Computed values

[r2SCAN] InGaZnO4 (amorphous, low density, 5.24 g/cm³), O atom (bonded to 3 In and 1 Ga; 2.35 Å from the defect) at an O vacancy (charge +2; the missing O was bonded to 1 In and 2 Ga; nearest metals Ga at 1.9 Å, Ga at 2.2 Å, In at 2.7 Å, Ga at 3.2 Å and Zn at 3.5 Å) (remark: not checked against measurements; a learned potential made the glass; without the cell's charged background, about 0.2 eV higher per unit of positive charge; with the core hole its sign may differ): O 1s XPS binding energy shift (initial-state approximation) referenced to the mean of all O sites in the defect-free film = 0.49 eV, ΔE_B(O 1s, initial state) with respect to the same site in the defect-free cell = 0.49 eV
[r2SCAN] amorphous oxide of Ga and Zn in the atomic ratio 2:1, O atom (bonded to 2 Ga and 1 Zn; 2.72 Å from the defect) at an O vacancy (charge +2; the missing O was bonded to 1 Ga and 2 Zn; nearest metals Ga at 1.9 Å, Zn at 2.9 Å, Ga at 2.9 Å, Zn at 3.0 Å and Zn at 3.1 Å) (remark: not checked against measurements; a learned potential made the glass; without the cell's charged background, about 0.2 eV higher per unit of positive charge; with the core hole its sign may differ): O 1s XPS binding energy shift (initial-state approximation) referenced to the mean of all O sites in the defect-free film = -0.13 eV, ΔE_B(O 1s, initial state) with respect to the same site in the defect-free cell = 0.27 eV
[r2SCAN] amorphous In-Ga-Zn oxide (In:Ga:Zn = 1:1:4), O atom (bonded to 1 Ga and 2 Zn; 2.89 Å from the defect) at interstitial H (charge +1; as a hydroxyl; nearest metals Ga at 2.5 Å, Zn at 2.5 Å, Zn at 2.6 Å, Zn at 2.7 Å and In at 2.8 Å) (remark: not checked against measurements; a learned potential made the glass; without the cell's charged background, about 0.2 eV higher per unit of positive charge; with the core hole its sign may differ): O 1s XPS binding energy shift (initial-state approximation) referenced to the mean of all O sites in the defect-free film = -0.46 eV, ΔE_B(O 1s, initial state) with respect to the same site in the defect-free cell = -0.12 eV
[r2SCAN] amorphous In-Ga-Zn-O (In:Ga:Zn = 3:1:1), O atom (bonded to 4 In; 3.27 Å from the defect) at an O vacancy (charge 0; the missing O was bonded to 3 In; nearest metals In at 1.7 Å, In at 2.0 Å, In at 2.6 Å, Zn at 3.3 Å and In at 3.6 Å) (remark: not checked against measurements; a learned potential made the glass; with the core hole its sign may differ): O 1s XPS binding energy shift (initial-state approximation) referenced to the mean of all O sites in the defect-free film = 0.24 eV, ΔE_B(O 1s, initial state) with respect to the same site in the defect-free cell = -0.01 eV